First-principles data

Formula	Space group	Theory	Remark	Result	experiment
MgCrN2	I-42d	DFT-PBE	-	net magnetic moment μ 0.5 μB/atom	-
CaO<sub>2</sub> (calcium oxide)	Pna2<sub>1</sub>, No. 33	DFT (r2SCAN)	-	net magnetic moment μ 0.0 μB/atom	-
VO<sub>2</sub>F	P2<sub>1</sub>/c, No. 14	r²SCAN, of the electrons alone, at long wavelengths	-	refractive index (RI) 2.108; optical anisotropy Δn 0.595	-
intermetallic Ca<sub>3</sub>CoNi<sub>8</sub>	R-3m, No. 166	DFT (r2SCAN)	-	cell volume per atom 14 Å3/atom	-
RbFe<sub>2</sub>Cl<sub>6</sub> (rubidium iron chloride)	P-6m2, No. 187	r²SCAN+U	-	density 2.65 g/cm3; energy above the lowest-energy combination of other phases 39 meV per atom	-
La<sub>2</sub>Rh<sub>5</sub>B<sub>4</sub> (lanthanum rhodium boride)	Fmmm, No. 69	DFT-PBE	-	density 8.76 g/cm3; energy above the lowest-energy combination of other phases -34 meV per atom; cohesive energy 6.34 eV/atom; electronic density of states at the Fermi level N(E<sub>F</sub>) 0.37 per eV per atom	-
CuSi<sub>2</sub>O<sub>5</sub>	Ama2, No. 40	r²SCAN+D4	the magnetic order is undecided	maximum local magnetic moment 0.70 μ_B; magnetization 0.10 T; FM stabilisation energy against the most favourable competing order 0.0 meV per magnetic atom	-
hexagonal InGaO3	P63/mmc	hybrid DFT (HSE06)	-	calculated E<sub>g</sub>^dir 3.51 eV	InGaO3 (β-Ga2O3 type, C2/m): band gap = 3.3 eV (approximate)